Calculated properties

LC-ωPBE-D3(BJ)/SMD//B3LYP-D4 run on the aqueous oxidation of the In-P bond of In(OH)2(H2O)-PH2 (a cluster model of InP) by H2O2, 2 further explicit waters, etchant at 1 mol/L, multistep oxidation (remark: this method missed its lab check; no saddle was found, so a constrained structure stands in for it; includes the metal's uptake of water; the metal may hold too few waters) finished: G_rel(TS2) at 25 °C (In–O bond making, isolated reactants = 0) = -327.2 kJ mol⁻¹
ωB97M-V/C-PCM//B3LYP-D4 run on water-induced splitting of the Si–N linkage of SiF3-NHSi(NH2)3 (a molecular model of silicon nitride) in aqueous media, associative pathway in pure water, 3 extra explicit H2O (remark: this method missed its lab check; in ωB97M-V/SMD it lies below a neighboring minimum, so is no barrier from that side) finished: relative Gibbs energy of TS2 (hydrogen transfer, 25 °C, separated reactants as zero) = 15.2 kJ mol⁻¹
PBE0-D3(BJ)/SMD//B3LYP-D4 run on aqueous cleavage of the Ge-Ge bond of GeH2-Ge on an edge of a ten-atom cage cut from germanium and capped with H, as on a (100) face (a cluster model of germanium) by water, in neat water with 3 additional explicit waters, direct route without adduct formation (remark: this method missed its lab check; in ωB97M-V/SMD it lies below a neighboring minimum, so is no barrier from that side) finished: relative Gibbs energy of TS2 (hydrogen transfer, 25 °C, separated reactants as zero) = 140.3 kJ mol⁻¹
r2SCAN-D4/SMD//B3LYP-D4 run on aqueous cleavage of the Si-Ge bond of Si(OH)2-Ge on an edge of a ten-atom cage cut from silicon and capped with H, as on a (100) face, with Si elsewhere (a cluster model of SiGe) by OH⁻, 3 additional explicit water molecules, 1 M etchant, associative mechanism (remark: this method missed its lab check; in ωB97M-V/SMD it lies below a neighboring minimum, so is no barrier from that side) finished: Gibbs free energy of TS2 (Si–Ge bond cleavage) relative to the separated reactants at 25 °C = -9.2 kJ mol⁻¹
r2SCAN-D4/SMD//B3LYP-D4 run on the aqueous cleavage of the In-P bond of In(OH)2(H2O)-PH2 (a cluster model of InP) by OH⁻, no further explicit waters, etchant at 1 mol/L, hydrolysis (remark: this method missed its lab check; in ωB97M-V/SMD it lies below a neighboring minimum, so is no barrier from that side; includes the metal's uptake of water; the metal may hold too few waters; with so few waters the separated reactants lie too high, so the etchant seems too reactive) finished: relative Gibbs energy of TS2 (hydrogen transfer, 25 °C, separated reactants as zero) = 0.7 kJ mol⁻¹
ωB97M-V/C-PCM//B3LYP-D4 run on water attack on Si(OH)3-F with Si–F bond rupture in aqueous media, associative pathway in pure water, 4 extra explicit H2O (remark: this method missed its lab check; in ωB97M-V/SMD it lies below a neighboring minimum, so is no barrier from that side) finished: relative Gibbs energy of TS2 (hydrogen transfer, 25 °C, separated reactants as zero) = 44.7 kJ mol⁻¹
PBE0-D3(BJ)/SMD//B3LYP-D4 run on cleavage of Ge-O in Ge(OH)3-OGe(OH)3 by HOOC-COOH in water, Ge(OH)3-OGe(OH)3 being a cluster model of GeO2, 3 additional explicit water molecules, 1 M etchant, associative mechanism (remark: this method missed its lab check; in ωB97M-V/SMD it lies below a neighboring minimum, so is no barrier from that side) finished: relative Gibbs energy of TS2 (hydrogen transfer, 25 °C, separated reactants as zero) = 28.7 kJ mol⁻¹
ωB97M-V/C-PCM//B3LYP-D4 run on Si–C bond scission in Si(CH3)(OH)2-CH3, a molecular model of low-k organosilicate glass, via acidic hydrolysis with H3O⁺ in water, 3 extra explicit H2O, [etchant] = 1 M, dissociative mechanism (remark: this method missed its lab check; no saddle was found, so a constrained structure stands in for it; probably too high, as the hydronium must stay beside the bond) finished: G_rel(TS2) at 25 °C (Si–O bond making, isolated reactants = 0) = 106.2 kJ mol⁻¹